Q: What does HSE06 give for Hg2NbF6 (P-31m) (remark: doubtful: it includes the strain energy of another functional's geometry)?
A: The ΔH_f is -2.45 eV atom⁻¹.

Q: What does SevenNet-0 (machine-learned potential) give for hexagonal Co₆BGe₂ (P6̄2m, No. 189)?
A: The ΔH_f is -0.23 eV atom⁻¹.

Task: estimate the rMS-RPBEl result for monoclinic MoPO₄F (C2/c, No. 15) (remark: doubtful: it includes the strain energy of another functional's geometry).
Answer: ΔH_f -1.94 eV atom⁻¹

Task: estimate the PBEsol result for orthorhombic Fe-Pt-Ni compound Fe₂Pt₆Ni (Fmmm, No. 69).
Answer: ΔH_f -0.18 eV atom⁻¹

Q: What does LDA give for tetragonal Mg-Sc compound Mg₅Sc₃ (I4/mmm, No. 139) (remark: doubtful: it includes the strain energy of another functional's geometry)?
A: The ΔH_f is -0.01 eV atom⁻¹.

Q: What does LDA give for pilsenite (Bi₄Te₃) (R3̄m, No. 166) (remark: doubtful: it includes the strain energy of another functional's geometry)?
A: The ΔH_f is -0.15 eV atom⁻¹.

Q: What does PBEsol give for orthorhombic Ba₂CuO₃ (barium copper oxide) (Immm, No. 71)?
A: The ΔH_f is -2.05 eV atom⁻¹.

Task: estimate the PET-OMAD-S+D3(BJ) (machine-learned potential) result for a sheet of HfTiPt2Se8 (C2) (1 layer).
Answer: ΔH_f -0.57 eV atom⁻¹

Task: estimate the OFR2 result for cubic Ta-Nb-Fe compound Ta₃NbFe₁₂ (Im3̄m, No. 229) (remark: doubtful: it includes the strain energy of another functional's geometry).
Answer: ΔH_f 0.01 eV atom⁻¹

Q: What does r2SCAN give for Cs2PdHgCl6 (I4/mmm)?
A: The ΔH_f is -1.43 eV atom⁻¹.

Q: What does r2SCAN+D4 give for monoclinic Bi₂Sb₂S₃Te₃ (P2/m, No. 10)?
A: The ΔH_f is -0.27 eV atom⁻¹.

Q: What does SevenNet-0 (machine-learned potential) give for monoclinic In₅GaPAs₅ (Cm, No. 8)?
A: The ΔH_f is -0.24 eV atom⁻¹.

Q: What does MACE-MPA-0 (machine-learned potential) give for YSi2TaO8 (I-4m2)?
A: The ΔH_f is -3.11 eV atom⁻¹.

Task: estimate the LDA result for InSc2AlO6 (Cm) (remark: doubtful: it includes the strain energy of another functional's geometry).
Answer: ΔH_f -3.21 eV atom⁻¹

Q: What does PET-MAD-S 1.6+D3(BJ) (machine-learned potential) give for rhombohedral KClF₆ (R3̄, No. 148)?
A: The ΔH_f is -1.33 eV atom⁻¹.

Task: estimate the MS2 result for tetragonal Zr-Ti-Fe-Cu compound ZrTi₂Fe₂Cu (I4mm, No. 107) (remark: doubtful: it includes the strain energy of another functional's geometry).
Answer: ΔH_f -0.25 eV atom⁻¹

Task: estimate the r2SCAN result for monoclinic V-Pd compound V₅Pd (C2/m, No. 12).
Answer: ΔH_f -0.13 eV atom⁻¹

Q: What does r2SCAN+SOC give for tetragonal Rh-Cu compound Rh₄Cu (I4/m, No. 87)?
A: The ΔH_f is 0.03 eV atom⁻¹.

Q: What does HSE06 give for monoclinic GaAl₃P₂Sb₂ (Cm, No. 8)?
A: The ΔH_f is -0.40 eV atom⁻¹.

Q: What does HSE06 give for Ca4GeTe4Se (I4)?
A: The ΔH_f is -1.51 eV atom⁻¹.

Task: estimate the PBEsol result for monoclinic Sr-Pd-Sn compound Sr₂Pd₆Sn (C2/m, No. 12).
Answer: ΔH_f -0.56 eV atom⁻¹

Task: estimate the TM result for monoclinic Pb₂SeO₄F₂ (C2/c, No. 15) (remark: doubtful: it includes the strain energy of another functional's geometry).
Answer: ΔH_f -1.51 eV atom⁻¹

Task: estimate the SevenNet-0 (machine-learned potential) result for Zr₂GaC MAX phase.
Answer: ΔH_f -0.76 eV atom⁻¹

Task: estimate the HSE06 result for tetragonal SrCaS₄ (strontium calcium sulfide) (P4/nbm, No. 125).
Answer: ΔH_f -1.48 eV atom⁻¹